Q: What does DFT-r2SCAN give for the (110) surface of Mg2CoRh5B2 in P4/mbm (ending in half a plane of Co over MgRh2)?
A: The out-of-plane displacement of outer cobalt atoms (positive away from the slab centre) is -0.10 Å.

Task: estimate the r2SCAN+rVV10 result for Bi2Te3-type indium(III) telluride(10-14) (top layer Te, then In, Te, Te and In).
Answer: out-of-plane displacement of outer tellurium atoms (positive away from the slab centre) 0.14 Å

Task: estimate the DFT-r2SCAN result for yttrium fluoride(0001) in #165 (top layer 3 F, then F, from the bulk band edges).
Answer: electron affinity 1.0 eV

Task: estimate the DFT-r2SCAN result for Rh$_3$Ga$_5$(01-1) in #2 (top layer half a layer of Ga, then 2 Ga and Rh).
Answer: tensile surface stress τ averaged over in-plane directions 2.2 N/m

Task: estimate the DFT-r2SCAN result for Ti$_3$TaO$_8$(001) in #3 (top layer 2 O, then Ti, Ti, 2 O, 2 O and Ti).
Answer: work function Φ 4.3 eV

Task: estimate the DFT-r2SCAN result for the (111) surface of PbGe(PO4)2 in C2/c (ending in 2 O over Pb).
Answer: E$_{surf}$ 0.7 J/m2

Q: What does r2SCAN+rVV10 with HSE06 band edges give for V$_{Se}$ in Ag$_2$HgSnTeSe$_3$ in #8 (Wyckoff site 2a, (x, y, z) = (0.84, 0, 0.72), atomic chemical potentials minimizing the defect formation energy) (remark: further charges may be stable)?
A: The midgap formation energy is 1.19 eV.

Task: estimate the DFT-r2SCAN result for Sc$_2$CuAu$_3$(110) in #99 (top layer Sc$_2$CuAu$_3$, then Sc$_2$CuAu$_3$).
Answer: E$_{surf}$ 1.2 J/m2

Task: estimate the r2SCAN+rVV10 result for ordered CdTe$_{0.5}$Se$_{0.5}$ in #156.
Answer: formation energy from the elements -0.6 eV atom⁻¹

Q: What does DFT-r2SCAN give for full-Heusler Ru$_2$VGa(110) (top layer Ru$_2$VGa, then Ru$_2$VGa)?
A: The work function Φ is 4.7 eV.

Task: estimate the DFT-r2SCAN result for A15 Nb$_3$Te(110) (top layer Nb, then Nb and Nb).
Answer: work function Φ 3.5 eV

Task: estimate the r2SCAN with HSE06 band edges result for Ba$_{Zr}$ in Ba$_2$Zr$_7$O$_{16}$ in #148 (on the 18f position with (x, y, z) = (0.0, 0.37, 0.88)) (remark: further charges may be stable).
Answer: (-/0) charge transition level above the VBM 1.46 eV, (-/0) charge transition level below the CBM 3.97 eV, (2-/-) charge transition level above the VBM 1.58 eV and (2-/-) charge transition level below the CBM 3.85 eV

Q: What does DFT-r2SCAN give for a configurationally random alloy of (Mg$_{0.738}$Pd$_{0.262}$)$_2$Si in #225 (remark: The cell didn't keep the structure that is given, since its atoms moved up to 1.1 Å from their sites, so its values are those of a distorted form)?
A: The volume is 19 A^3/atom.

Task: estimate the r2SCAN+U result for the (010) surface of MnGe2F6 in P21/c (ending in Ge over F, F and F).
Answer: out-of-plane displacement of outer germanium atoms (positive away from the slab centre) 0.09 Å

Task: estimate the r2SCAN+rVV10 result for V$_{In}^{0}$ in ordered In$_{0.75}$Al$_{0.25}$Sb in #215 (under indium-rich conditions).
Answer: formation energy before relaxation 3.29 eV

Q: What does DFT-HSE06 give for H$_{i}$ in molybdenum trioxide in #176?
A: The (0/+) charge transition level above the VBM is 3.15 eV and the (0/+) charge transition level below the CBM is 1.17 eV.

Task: estimate the r2SCAN with HSE06 band edges result for N$_{O}$ in ordered In$_{1.5}$Ga$_{0.5}$O$_3$ in #206.
Answer: number of unpaired electrons per defect of charge +3 2, number of unpaired electrons per defect of charge +2 1, number of unpaired electrons per defect of charge +1 0.00, number of unpaired electrons per defect of charge 0 1 and number of unpaired electrons per defect of charge -1 0.00

Q: What does DFT-r2SCAN give for Cu5Sn2S7 in C2?
A: The electronic density of states N(E$_F$) with SO coupling is 0.37 per eV per atom.

Q: What does DFT-r2SCAN give for Ba$_4$Ti$_3$O$_{10}$(010) in #42 (top layer BaO, then TiO$_2$)?
A: The E$_{surf}$ is 0.4 J/m2.

Task: estimate the r2SCAN with HSE06 band edges result for Si on B's site in Ba3Si2B6O16 in P-1 (site 2i at 0.32 0.76 0.3, in the growth that favours it most).
Answer: formation energy E$_f$ of the defect with charge +1 for a Fermi level at the top of the valence band -3.35 eV, formation energy E$_f$ of the defect with charge 0 for a Fermi level at the top of the valence band 2.64 eV, formation energy E$_f$ of the defect with charge -1 for a Fermi level at the top of the valence band 7.22 eV, formation energy E$_f$ of the defect with charge -2 for a Fermi level at the top of the valence band 13.98 eV and formation energy E$_f$ of the defect with charge -3 for a Fermi level at the top of the valence band 20.99 eV

Task: estimate the r2SCAN+U result for Fe$_5$O$_7$ in #8.
Answer: first-neighbor distance r(Fe–O) 1.90 Å

Q: What does DFT-r2SCAN give for strontium chromium rhenium oxide(111) in #225 (top layer Cr, then SrO$_3$)?
A: The work function Φ is 2.6 eV.

Q: What does DFT-r2SCAN give for La$_4$As$_2$O$_3$S$_6$(110) in #45 (top layer S, then As, S and La, from the bulk band edges)?
A: The IP is 6.4 eV.

Task: estimate the DFT-HSE06 result for the V$_{Se}$–V$_{Se}$ pair in 2H-tungsten diselenide.
Answer: (-/0) charge transition level above the VBM 1.07 eV and (-/0) charge transition level below the CBM 0.38 eV